First-principles data

With the study of a defect (r²SCAN+rVV10, along one configuration coordinate), we obtain for Sn on S's site in Hg2Cd3SeS4 in I-4m2 a FWHM of the defect emission band at 300 K of 0.33 eV and a defect Huang-Rhys factor S of 22.5.

With HSE, we obtain for tetragonal GeMoO4 in I41md (remark: the magnetic order is undecided) a highest magnetic moment on any atom of 1.08 μ_B, a net magnetization of 0.38 T and an energy advantage of parallel spin alignment over the best alternative arrangement of 1 meV per magnetic atom.

Calculations on monoclinic CCrMo in P21/c with GGA-PBEsol yield an incompressibility of 301 GPa.

Calculations on rhombohedral As3Sn(10-14) surface in R-3m with r²SCAN+rVV10 yield an E_surf of 0.47 J/m2.

Calculations on rhombohedral Au17La2(21-31) surface in R-3m with r²SCAN yield an E_surf of 0.86 J/m2.

With r²SCAN, we obtain for orthorhombic GeMoTi(210) surface in Pnma a work function of 4.50 eV.

With r²SCAN, we obtain for cubic Al20Cr2Y in Fd-3m a root-mean-square band velocity at E_F of 3.73 10⁵ m/s, an a-axis plasma frequency of 2.97 eV, a b-axis plasma frequency of 2.97 eV and an ω_p,c of 2.97 eV.

With GGA-PBEsol, we obtain for hexagonal B4ScV in P6/mmm a total magnetic moment per atom of 0.00 μB/atom.